We ran DFT-PBEsol on Zn6SnO8 (Fm-3m) and found that its theoretical band gap Eg is 0.98 eV.
We ran MACE-MPA-0 (machine-learned potential) on Hf₄PdAg (Cmmm, No. 65) and found that its E_f is -0.31 eV atom⁻¹.